First-principles data

crystal & space group & system & method & remark & result \\
\hline
cubic GaP & - & W$_\text{Ga}$ defect, q = -1, n$_{def}$ = 1 × 10²⁰ cm⁻³, no scattering by free carriers & HSE06 (partly with r2SCAN force constants) + T-matrix and Boltzmann transport & the same calculation in r2SCAN missed its lab check on dopants that give free carriers; the defect's scattering is probably a little low; from a small supercell, whose images affect the defect strongly & mean phonon scattering rate at 0.5 THz due solely to defect-induced IFC changes 0.0023 ns⁻¹; mean phonon scattering rate at 1 THz due solely to defect-induced IFC changes 0.035 ns⁻¹; mean phonon scattering rate at 1.5 THz due solely to defect-induced IFC changes 0.20 ns⁻¹; mean phonon scattering rate at 2 THz due solely to defect-induced IFC changes 1.3 ns⁻¹; mean phonon scattering rate at 3 THz due solely to defect-induced IFC changes 25 ns⁻¹ \\
B3 AlAs & - & Be$_\text{Al}$ defect, q = -1, n$_{def}$ = 1 × 10²⁰ cm⁻³, no scattering by free carriers & HSE06 (partly with r2SCAN force constants) + T-matrix and Boltzmann transport & the same calculation in r2SCAN missed its lab check on dopants that give free carriers; the defect's scattering is probably a little low & mean phonon scattering rate at 0.5 THz due solely to defect-induced IFC changes 0.00039 ns⁻¹; mean phonon scattering rate at 1 THz due solely to defect-induced IFC changes 0.011 ns⁻¹; mean phonon scattering rate at 1.5 THz due solely to defect-induced IFC changes 0.094 ns⁻¹; mean phonon scattering rate at 2 THz due solely to defect-induced IFC changes 0.45 ns⁻¹; mean phonon scattering rate at 3 THz due solely to defect-induced IFC changes 7.5 ns⁻¹; mean phonon scattering rate at 4 THz due solely to defect-induced IFC changes 4.3 ns⁻¹ \\
c-BN & - & F$_\text{N}$ defect, q = +2, n$_{def}$ = 1 × 10²⁰ cm⁻³, no scattering by free carriers & r2SCAN + T-matrix and Boltzmann transport & this method missed its lab check on dopants that give free carriers; the defect's scattering is probably a little low & mean phonon scattering rate at 3 THz due solely to defect-induced IFC changes 0.55 ns⁻¹; mean phonon scattering rate at 4 THz due solely to defect-induced IFC changes 2.2 ns⁻¹; mean phonon scattering rate at 6 THz due solely to defect-induced IFC changes 42 ns⁻¹; mean phonon scattering rate at 8 THz due solely to defect-induced IFC changes 310 ns⁻¹; mean phonon scattering rate at 12 THz due solely to defect-induced IFC changes 26 ns⁻¹; mean phonon scattering rate at 16 THz due solely to defect-induced IFC changes 85 ns⁻¹ \\
zincblende InAs & - & Sb$_\text{As}$ defect, uncharged defects, concentration 1×10^20 cm^-3 & HSE06 (partly with r2SCAN force constants) + T-matrix and Boltzmann transport & the same calculation in r2SCAN missed its lab check & mean phonon scattering rate at 0.5 THz due solely to defect-induced IFC changes 0.0035 ns⁻¹; mean phonon scattering rate at 1 THz due solely to defect-induced IFC changes 0.14 ns⁻¹; mean phonon scattering rate at 1.5 THz due solely to defect-induced IFC changes 5.2 ns⁻¹; mean phonon scattering rate at 2 THz due solely to defect-induced IFC changes 6.2 ns⁻¹ \\
wurtzite AlN & - & Sn$_\text{Al}$ defect, q = -1, n$_{def}$ = 1 × 10²⁰ cm⁻³, no scattering by free carriers & HSE06 (partly with r2SCAN force constants) + T-matrix and Boltzmann transport & the same calculation in r2SCAN missed its lab check on dopants that give free carriers; the defect's scattering is probably a little low & mean phonon scattering rate at 2 THz due solely to defect-induced IFC changes 4.6 ns⁻¹; mean phonon scattering rate at 3 THz due solely to defect-induced IFC changes 85 ns⁻¹; mean phonon scattering rate at 4 THz due solely to defect-induced IFC changes 340 ns⁻¹; mean phonon scattering rate at 6 THz due solely to defect-induced IFC changes 87 ns⁻¹; mean phonon scattering rate at 8 THz due solely to defect-induced IFC changes 110 ns⁻¹; mean phonon scattering rate at 12 THz due solely to defect-induced IFC changes 120 ns⁻¹ \\
4H-SiC & No. 186 & Ni$_\text{C}$ defect, 1×10²⁰ cm⁻³ neutral defects on carbon k sites in 4H & HSE06 (partly with r2SCAN force constants) + T-matrix and Boltzmann transport & the same calculation in r2SCAN missed its lab check; from a small supercell, whose images affect the defect strongly & mean phonon scattering rate at 2 THz due solely to defect-induced IFC changes 3.3 ns⁻¹; mean phonon scattering rate at 3 THz due solely to defect-induced IFC changes 32 ns⁻¹; mean phonon scattering rate at 4 THz due solely to defect-induced IFC changes 250 ns⁻¹; mean phonon scattering rate at 6 THz due solely to defect-induced IFC changes 250 ns⁻¹; mean phonon scattering rate at 8 THz due solely to defect-induced IFC changes 200 ns⁻¹; mean phonon scattering rate at 12 THz due solely to defect-induced IFC changes 140 ns⁻¹ \\
zincblende GaAs & No. 216 & Na$_\text{i}$ defect, q = +1, n$_{def}$ = 1 × 10²⁰ cm⁻³, no scattering by free carriers & HSE06 (partly with r2SCAN force constants) + T-matrix and Boltzmann transport & the same calculation in r2SCAN missed its lab check on dopants that give free carriers; the defect's scattering is probably a little low & mean phonon scattering rate at 0.5 THz due solely to defect-induced IFC changes 0.0079 ns⁻¹; mean phonon scattering rate at 1 THz due solely to defect-induced IFC changes 0.17 ns⁻¹; mean phonon scattering rate at 1.5 THz due solely to defect-induced IFC changes 1.3 ns⁻¹; mean phonon scattering rate at 2 THz due solely to defect-induced IFC changes 16 ns⁻¹; mean phonon scattering rate at 3 THz due solely to defect-induced IFC changes 71 ns⁻¹; mean phonon scattering rate at 4 THz due solely to defect-induced IFC changes 18 ns⁻¹ \\
bixbyite In$_{2}$O$_{3}$ & No. 206 & Na$_\text{In}$ defect, In(C2) site, charge q = 0, n$_{def}$ = 1e20 cm⁻³ & r2SCAN + T-matrix and Boltzmann transport & this method missed its lab check & mean phonon scattering rate at 0.5 THz due solely to defect-induced IFC changes 0.11 ns⁻¹; mean phonon scattering rate at 1 THz due solely to defect-induced IFC changes 1.8 ns⁻¹; mean phonon scattering rate at 1.5 THz due solely to defect-induced IFC changes 12 ns⁻¹; mean phonon scattering rate at 2 THz due solely to defect-induced IFC changes 51 ns⁻¹; mean phonon scattering rate at 3 THz due solely to defect-induced IFC changes 100 ns⁻¹; mean phonon scattering rate at 4 THz due solely to defect-induced IFC changes 97 ns⁻¹ \\